Calculated properties

Crystal, Space group, System, Functional, Remark, Result, expt.
3C-gallium phosphide, -, Va_Ga-Va_P complex, HSE06 hybrid DFT, the host may rearrange around v_Ga–v_P(-4); shallow levels aren't counted, lowest stable charge -4 e, -
Rh2O3(II)-type indium(III) oxide, -, "(001) surface plane, terminated by a half layer of O, with O and In beneath, from the bulk band edges", r2SCAN meta-GGA, -, electron affinity 5.49 eV, In2O3 (Ia-3): electron affinity 4.5 eV
SrBe3O4, P-62c, point defect H_i, DD-RSH-CAM, -, transition level above valence band (+1/-1) 4.65 eV; transition level below conduction band (+1/-1) 3.06 eV, -
CuInSiS4, I-4, point defect H_i, r2SCAN with HSE06 band edges, -, transition level above valence band (+1/-1) 1.88 eV; transition level below conduction band (+1/-1) 0.83 eV, -